Calculated properties

crystal	space group	case	functional	result
CdPb3Rh2	Fmmm, No. 69	-	DFT (PBEsol)	Debye temperature from elastic constants 148.8 K
GaNiO3	P63/mmc, No. 194	-0.5% biaxial strain in the (11-20) plane	DFT-LDA	density of states N(E) averaged over approximately E_F ± 0.2 eV 0.260 states/eV per atom; near-E_F spin polarization 97.26 %; largest atomic spin magnetic moment 0.725 μB
HfNTi	P4/nmm, No. 129	-	DFT (PBEsol)	basal-plane ρλ 9.254 10⁻¹⁶ Ω m²; out-of-plane (c-axis) ρλ product 55.73 10⁻¹⁶ Ω m²; VRH Poisson's ratio 0.253; longitudinal wave speed c_L in a polycrystal 6.008 km s⁻¹; polycrystalline shear wave velocity 3.456 km s⁻¹; Debye temperature from elastic constants 480.8 K
GaInOs	I4mm, No. 107	-	DFT (PBEsol)	G_H 85.82 GPa; modulus of elasticity (Hill average) 217.8 GPa; stiffness matrix element C11 256.9 GPa; stiffness matrix element C12 144.6 GPa; stiffness matrix element C13 107.9 GPa; stiffness matrix element C33 200.4 GPa